formula	case	theory	remark	result
amorphous HfO2 with 6.7 OH/nm²	reaction O-H* + HfCp2Me2 → O-Hf(C5H5)2Me* + CH4 (HfCp2Me2 = bis(cyclopentadienyl)dimethylhafnium) at a full inhibitor layer of butanethiol (bound by BuSH + OH* → C4H9S* + H2O; 3.3 per nm²), lateral cell area: 1.19 nm²	r2SCAN+rVV10	a spectator ligand has slipped on or left its metal; a surface atom is drawn up, over an unknown barrier; an unconfirmed saddle; one patch of a glass that a learned potential made	d(H–C) of the reacting pair at the TS 1.53 Å; d(Hf–O) of the reacting pair at the TS 2.25 Å; d(O–H) of the reacting pair at the TS 1.14 Å; d(Hf–C) of the reacting pair at the TS 2.47 Å
amorphous SiO2 with 4.1 OH per nm²	reaction O-H* + RuCp2 → O-Ru(C5H5)* + CpH (RuCp2 = bis(cyclopentadienyl)ruthenium) at a full inhibitor layer of acetic acid (bound by AcOH + OH* → C2H3O2* + H2O; 3.4 per nm²), 1.45 nm² cell	r2SCAN+rVV10	an unconfirmed saddle; one patch of a glass that a learned potential made; the slab has a lower form	d(H–C) of the reacting pair at the TS 1.47 Å; d(Ru–O) of the reacting pair at the TS 2.43 Å; d(O–H) of the reacting pair at the TS 1.20 Å; d(Ru–C)_TS, shortest of 5 reacting pairs 2.32 Å; d(Ru–C)_TS, longest of 5 reacting pairs 3.64 Å
amorphous Al2O3 with 7.2 OH/nm²	reaction O-H* + MoCp2H2 → O-MoH2(C5H5)* + CpH (MoCp2H2 = bis(cyclopentadienyl)dihydridomolybdenum) at a full inhibitor layer of bis(dimethylamino)dimethylsilane (bound by SiMe2(NMe2)2 + H* → SiC4H12N* + C2H7N; 1.8 per nm²), lateral cell area: 1.11 nm²	r2SCAN+rVV10	one patch of a glass that a learned potential made; the slab has a lower form	d(H–C) of the reacting pair at the TS 1.34 Å; d(Mo–O) of the reacting pair at the TS 1.98 Å; d(O–H) of the reacting pair at the TS 1.27 Å; d(Mo–C)_TS, shortest of 5 reacting pairs 2.45 Å; d(Mo–C)_TS, longest of 5 reacting pairs 3.67 Å
amorphous Si3N4 with surface densities of 4.3 NH2 and 4.3 NH per nm²	reaction [C4H10O3Si]H* + Ru(EtCp)2 → [C4H10O3Si]Ru(EtCp)* + EtCpH (Ru(EtCp)2 = bis(ethylcyclopentadienyl)ruthenium) at a full inhibitor layer of butyltrihydroxysilane (bound by Si(nBu)(OH)3 + NH2* → SiC4H11O3* + NH3; 3.4 per nm²), less one molecule per cell,, lateral cell area: 1.16 nm²	r2SCAN+rVV10	one patch of a glass that a learned potential made; the reference layer relaxed to a lower form; the slab has a lower form	d(H–C) of the reacting pair at the TS 1.32 Å; d(Ru–O) of the reacting pair at the TS 2.18 Å; d(O–H) of the reacting pair at the TS 1.28 Å; d(Ru–C)_TS, shortest of 5 reacting pairs 2.27 Å; d(Ru–C)_TS, longest of 5 reacting pairs 3.07 Å